Q: What does DFT (LDA) give for NbOClBr2 (space group C2) (-0.8% uniaxial strain along [100])?
A: The calculated E$_g$ is 2.0 eV.

Q: What does DFT (r2SCAN) give for InGa$_5$P$_6$ (space group Pmm2)?
A: The hole effective mass (harmonic mean over directions) is 0.265 m₀.